First-principles data

| compound | system | theory | remark | shortest C-Ru distance [Å] | mean Voronoi volume of the C solute atoms [Å³] |
|---|---|---|---|---|---|
| solute C at the asymmetric Σ75 (3 -4 0)/(2 -11 10) interface between two CsCl-type RuAl grains misoriented by 52.2° | lowest-energy configuration found, 4.5 solute atoms/nm² | r2SCAN | the solute changed the boundary's structure; a lower structure may exist | 1.93 | 9.3 |